Calculated properties

Crystal  Space group  Case  Method  Remark  Result
amorphous ternary oxide containing indium and gallium in a mole ratio of 2 to 1  -  O atom (bonded to 3 In; 3.49 Å from the defect) at an O vacancy (charge 0; the missing O was bonded to 2 In and 1 Ga; nearest metals In at 1.9 Å, In at 2.1 Å, Ga at 2.2 Å, In at 3.6 Å and In at 3.6 Å)  HSE06 on r2SCAN geometries  such values missed their lab check; a learned potential made the glass; it may ionize in a larger cell  ¹⁷O quadrupole coupling C_Q (eQV_zz/h) 6.21 MHz
W(110)-(2×1)-O, 0.5 ML O in threefold hollow sites  -  recoil ejection of W from the surface, kick along the outward normal to the W atom, which has 10 W-W and 1 W-O bonds to the surface and lies 1.20 Å below the highest atom, 1.13 nm² cell at 0 K, one trajectory after a recoil of 11.22 eV  r2SCAN molecular dynamics  -  upward displacement of the W atom at 16.01 fs 0.53 Å; upward displacement of the W atom at 33.68 fs 1.06 Å; upward displacement of the W atom at 51.68 fs 1.55 Å; upward displacement of the W atom at 72.68 fs 2.04 Å; upward displacement of the W atom at 96.68 fs 2.54 Å; upward displacement of the W atom at 123.68 fs 3.02 Å
non-crystalline In–Ga–Zn oxide with [In]:[Ga]:[Zn] = 1:4:1  -  Ga atom (bonded to 4 O; 2.25 Å from the defect) at interstitial H (charge +1; as a hydroxyl; nearest metals Ga at 2.2 Å, Zn at 2.4 Å, Ga at 2.7 Å, In at 2.8 Å and In at 2.9 Å)  r2SCAN  such values missed their lab check; a learned potential made the glass  nuclear quadrupole coupling constant C_Q of ⁷¹Ga 12.4 MHz; EFG asymmetry parameter η 0.86
hexagonal BN  -  Mg replacing B complexed with the N vacancy (MgB–VN), at the measured lattice, charge +1, spin 1/2, about Cs symmetry, nucleus: B with 3 N at 1.44 to 1.45 Å, 3.78 Å from the atom with the most spin, mean of 2 alike  r2SCAN on HSE06 geometries  in a test radical the isotropic part was over 25% off the all-electron value  ¹¹B Fermi contact term A<sub>iso</sub> 3.72 MHz; dipolar hyperfine coupling T of ¹¹B (A∥ = a<sub>iso</sub> + 2T) 0.87 MHz
interstitial hydrogen in amorphous indium gallium tin oxide (In:Ga:Sn = 4:1:1)  -  mean over 7 sites with 3 In around the hydroxyl's O, Fermi level at the conduction band minimum, against ½H2  HSE06  a learned potential made the glass; not checked against measurements  defect formation energy, q = +1 -1.22 eV
isolated Ni adatom on the bare TaC(100) surface  -  -  RPBE  the same calculation in r2SCAN+rVV10 missed its lab check on metal adatoms  adatom binding energy relative to the free atom (negative = bound) -3.014 eV
Ni(PF<sub>3</sub>)<sub>4</sub>* → Ni(PF<sub>3</sub>)<sub>3</sub>* + PF<sub>3</sub>* over NiAl(110) terminated by Al and Ni, CH<sub>3</sub> precoverage 7.3 nm⁻²  -  1.64 nm² cell  harmonic transition-state theory on RPBE//rev-vdW-DF2  may be too fast, as any rise to the separated fragments isn't counted  log10 of the unblocked reaction probability per gas-surface encounter at 300 °C (no blocking by the layer) -18.3
bixbyite In<sub>2</sub>O<sub>3</sub>  -  Mg replacing In complexed with Sn replacing In (MgIn–SnIn), charge +1, spin 1/2, on the In site with 6 O at a mean 2.18 Å and the In site with 6 O at a mean 2.19 Å, about C1 symmetry, nucleus: In with 6 O at 2.16 to 2.29 Å, 2.29 Å from the atom with the most spin  r2SCAN on HSE06 geometries  the isotropic part lacks core polarization  ¹¹⁵In isotropic hyperfine constant -59.6 MHz; ¹¹⁵In anisotropic HF coupling A<sub>aniso</sub> (A∥ = A<sub>iso</sub> + 2A_aniso) -2.07 MHz
OH-terminated amorphous HfO<sub>2</sub> (6.7 OH nm⁻²)  -  surface O atom (bonded to 2 H and Hf; donating an H bond to O; 1.1 Å below the adsorbate-free surface's top heavy atom) beside reacted SiH3Cl (split into SiH3 (on O) and Cl (on Hf)), coverage 0.84 per nm²  r2SCAN ΔSCF on r2SCAN+rVV10 geometries  its lab check passed, but had no case like this; one small patch, and a learned potential made the glass; other products may be lower  E<sub>B</sub>(O 1s) (adsorbate-free surface E<sub>vac</sub> = 0, calibrated to one experimental line) 537.90 eV; E<sub>B</sub>(O 1s) − E<sub>B</sub>(substrate O 1s) 3.55 eV; O 1s XPS shift due to initial-state effects, measured from the substrate's own peak 1.87 eV; final-state contribution to the O 1s core-level shift relative to the substrate peak 1.68 eV
alpha-quartz GeO2  P3121  Al on Ge's site next to Al on Ge's site, in its lowest form at each charge  r2SCAN  not checked against measurements  relaxation volume (charge state -1, electron reservoir at the VBM) 8.1 Å3; relaxation volume at charge -1, Fermi level at the bottom of the conduction band 1.4 Å3
Ru  P6<sub>3</sub>/mmc  cleavage fracture on a (0001) plane decorated with Au_Ru substitutional defects, 3.95 Au per nm² or 1 per 4 primitive cells of the plane, neutral cell, cut between atomic planes 2.13 Å apart, with Au on the relaxed surface after cleaving  r2SCAN  -  WF (of the face with Au) 5.09 eV
Cu  Fm-3m  Zr-S complex formed by replacing two Cu atoms with one Zr and one S, 108-site supercell, 4.57 Å apart, on lattice sites 4.37 Å apart, sharing 2 host neighbours  r2SCAN  this method missed its lab check on indium's pairs in Cu and Ag  binding energy (positive for attraction) 0.038 eV
β-Si3N4(0001) with 6.0 NH2 and 6.0 NH per nm²  -  Si atom (in H8NSi3; bonded to 3 H and N; one of 2 alike) of the adsorbed product of the step N-H* + SiH3(NSi2H6) → N-SiH2(NSi2H6)* + H2, coverage 0.67 per nm²  r2SCAN ΔSCF on r2SCAN+rVV10 geometries  its lab check passed, but had no case like this; the product may have lower forms  E<sub>B</sub>(Si 2p3/2) (adsorbate-free surface E<sub>vac</sub> = 0, calibrated to one experimental line) 105.69 eV; E<sub>B</sub>(Si 2p3/2) − E<sub>B</sub>(substrate Si 2p3/2) 1.02 eV; Si 2p3/2 XPS shift due to initial-state effects, measured from the substrate's own peak 0.33 eV; final-state contribution to the Si 2p3/2 core-level shift relative to the substrate peak 0.69 eV
amorphous Ga-Zn oxide (Ga:Zn = 5:1)  -  O atom (bonded to 2 Ga and 1 Zn at 1.83 to 2.03 Å), defect-free, quenched sample 6  r2SCAN with semicore states  such values missed their lab check; a learned potential made the glass  ¹⁷O quadrupole coupling C_Q (eQV_zz/h) 4.00 MHz
borophosphosilicate glass with three B and two P to 14 Si (modelled as Si28B6P4O75)  -  reaction P-O + HBr → P-Br + H-O of one molecule with one P-O bond, at one 1.58 Å bond picked as typical, with the attacked P bonded to 4 O, and the leaving O to 1 B and 1 P at an angle of 140° to the bond  r2SCAN on r2SCAN+rVV10 geometries  not checked against measurements; the glass is a bond-switching model  energy of the unreacted molecule adjacent to the bond vs. the isolated molecule and guest-free glass -0.09 eV
5-coordinated surface site of ScF<sub>3</sub> (100)  -  reaction Sc* + en(g) → Sc(en)* (en = ethylenediamine) at a top Sc atom (originally bonded to 5 F), 1.62 nm² cell  r2SCAN+rVV10  not checked against measurements; includes a rearrangement of the surface  ligand-uptake reaction energy -2.58 eV